We ran DFT-HSE06 on a neutral O interstitial defect in Ni4Pd4Pt [I4/mmm] (27-atom cell, chemical potentials of the pure elements) (remark: doubtful: it includes the strain energy of another functional's geometry) and found that its energy of formation is -1.51 eV. When a (010)-oriented surface of Ir7Rh3 [C2/m] (3.8 Å thick layer) is calculated with r²SCAN+SOC, the workfunction is 5.51 eV. When ordered GeS0.5Se1.5 [Cm] is calculated with r²SCAN+D3(BJ), the cell length a is 11.03 Å, the b-axis lattice constant is 6.060 Å and the c-axis length is 6.150 Å. When a neutral C-on-Si antisite in C2SiTa [P-4m2] (calculated in a cell of 32 atoms) is calculated with r²SCAN-L, the DOS near EF (about ±0.4 eV) is 0.267 states/eV per atom. When a Cr atom occupying an Au lattice site in beta-AuTi3 (1 of 8 replaced) is calculated with r²SCAN+rVV10, the energy of substitution is 2.57 eV. We ran DFT-PBEsol on CoFeLa2N2Sn2 [P-4m2] and found that its magnetic moment is 0.36 μB/atom. We ran DFT-HSE06 on In substituting for Cd (next to 1 S and 3 Te) in CdZn3S3Te [P3m1] (1 in 6) and found that its calculated largest energy gap near the Fermi level is 0.431 eV and its calculated energy gap between occupied and unoccupied states is 0.000 eV. When Au3Pd4Sn2 [C2/m] is calculated with PET-OMat-S (machine-learned potential), the formation energy from the elements is -0.34 eV/atom. When Fr2RuF6 [P-3m1] is calculated with r²SCAN+rVV10 (remark: doubtful: the run may have ended in a false, metastable or unconverged electronic or spin state), the DOS near EF (about ±0.4 eV) is 0.340 states/eV per atom. When TlMnSbI6 [P312] is calculated with DFT-PBEsol (remark: without LO-TO splitting), the top zone-centre optical mode is 157 cm-1. When the (10-11) surface of Al4HfZr2C6 [R-3m] (8.6 Å film) is calculated with DFT-HSE06 (remark: doubtful: it includes the strain energy of another functional's geometry), the surface energy per unit area is 2.84 J/m2. We ran PET-OMat-S (machine-learned potential) on ordered K0.2Na0.8I [Immm] and found that its bulk modulus K is 14 GPa. We ran DFT-PBEsol on a (11-20)-oriented surface of KS2Ti [R3m] (7.1 Å thick layer) and found that its surface energy per unit area is 0.38 J/m2. When a S atom occupying an As lattice site (site 2 of 4) in As4B2In3Sb [P1] (1 of 16 replaced) is calculated with DFT-r2SCAN, the energy of substitution is -0.30 eV. We ran DFT-PBEsol on the (100) surface of Zr3TiN4 [I4/mmm] (4.5 Å film) and found that its workfunction is 2.54 eV. When a (100)-oriented surface of CaPPt3 [I4mm] (6.0 Å thick layer) is calculated with DFT-r2SCAN, the nearest-neighbor distance averaged over all atoms is 2.412 Å, the slab thickness d between the centres of the outermost atoms is 4.460 Å and the shortest interatomic distance d_min is 2.216 Å. We ran DFT-HSE06 on a neutral Rh interstitial in LaRhAl11 [P-1] (26-atom cell) and found that its DOS near EF (about ±0.4 eV) is 0.299 states/eV per atom. When ordered Ba0.5Sr0.5V2MoO8 [C2/m] is calculated with PBEsol+DMFT, the largest lasting magnetic moment of any d shell in the paramagnetic regime is 1.311 Bohr magnetons and the maximum instantaneous local moment of a d shell is 1.919 Bohr magnetons. We ran PET-OMat-S (machine-learned potential) on a (311)-oriented surface of CrIr3 [Pm-3m] (5.7 Å thick layer) and found that its surface energy per unit area is 3.02 J/m2. When an Ag atom occupying an Ir lattice site in Al3IrTi2 [P6_3/mmc] (1 of 6 replaced) is calculated with DFT-r2SCAN, the energy of substitution is 2.23 eV. When an isolated sheet of ordered InTe0.5Se0.5 [P-3m1] (1-layer slab) is calculated with MACE-MPA-0+D3(BJ) (machine-learned potential), the energy of cleavage is 0.30 J/m2. We ran DFT-r2SCAN on a Se atom occupying a S lattice site (4-fold site) in CdPb2S3 [Imm2] (1 of 15 replaced) and found that its energy of substitution is 0.13 eV. We ran r²SCAN+rVV10 on a (110)-oriented surface of Ag2O2Pd [C2/m] (8.5 Å thick layer) (remark: doubtful: it includes the strain energy of another functional's geometry) and found that its surface energy per unit area is 1.67 J/m2. When a film with its surfaces parallel to the (110) planes of CdO (about 11 Å thick, with magnesium in place of the outermost cadmium) is calculated with HSE03, the electron affinity χ is 3.89 eV.